Sc6As5Se (10-1) (space group No. 12) | r2SCAN+rVV10 | surface energy σ 0.87 J m⁻²
gallium titanium nitride (GaTi4N3) (space group No. 194), B_i defect | r2SCAN | E_b of one added B atom -1.49 eV | V(host + one B atom) − V(host) 1.2 Å³ | Δμ_tot of the cell upon incorporation of a single B atom 0.00 μB